Calculated properties

Sc6RuGa2 (P-62m), (10-10) facet, 13.2 Å thick film; PET-OMat-S (machine-learned potential); surface formation energy 1.07 J/m2
MgLaNO (Pca21), (100) surface, 8.5 Å film; DFT-r2SCAN; surface formation energy 0.85 J/m2
9R Li (R-3m), (0001) surface, 5.0 Å film; PET-MAD-S 1.6 (machine-learned potential); surface formation energy 0.54 J/m2
hcp Co, (0001) facet, 9.9 Å thick film; PET-OMat-S (machine-learned potential); surface formation energy 2.11 J/m2; vs experimental value: Co (β (HCP), P63/mmc): mean surface energy 2.1 J/m²
CsInBr3 (Fm-3m), (110) facet, 8.0 Å thick film; r2SCAN+rVV10; surface formation energy 0.17 J/m2
Nb2GaC (R-3m), (11-20) facet, 4.7 Å thick film; r2SCAN+D3(BJ)-ATM (remark: doubtful: it includes the strain energy of another functional's geometry); surface formation energy 2.62 J/m2
Pt3Cu2 (P-3m1), (10-10) facet, 4.7 Å thick film; SevenNet-0 (machine-learned potential); surface formation energy 1.88 J/m2
Rh5Pt2 (I4/mmm), (100) facet, 6.7 Å thick film; PET-OMat-S (machine-learned potential); surface formation energy 2.22 J/m2
Rh4Zn3Sb (I4/mmm), (100) surface, 4.3 Å film; DFT-r2SCAN; surface formation energy 1.63 J/m2
AlBiS2 (P2/c), (010) facet, 10.5 Å thick film; r2SCAN+SOC (remark: doubtful: it includes the strain energy of another functional's geometry); surface formation energy 0.46 J/m2
LaCo2P2 (P4/nmm), (100) surface, 4.0 Å film; SOGGA (remark: doubtful: it includes the strain energy of another functional's geometry); surface formation energy 1.56 J/m2
Co2TlSe2 (I4/mmm), (101) facet, 10.9 Å thick film; DFT-HSE06 (remark: doubtful: it includes the strain energy of another functional's geometry); surface formation energy 0.67 J/m2
Ta3Nb2W5 (P2/m), (110) surface, 7.1 Å film; DFT-PBEsol; surface formation energy 3.51 J/m2
Hf3RuPd2 (P4/mmm), (110) facet, 4.5 Å thick film; DFT-r2SCAN; surface formation energy 1.66 J/m2
Li2CaAg2P2 (R-3m), (10-11) facet, 10.9 Å thick film; GAM (remark: doubtful: it includes the strain energy of another functional's geometry); surface formation energy 0.66 J/m2
Ag2CuIn4 (C2/m), (100) surface, 11.9 Å film; MACE-MPA-0 (machine-learned potential); surface formation energy 0.67 J/m2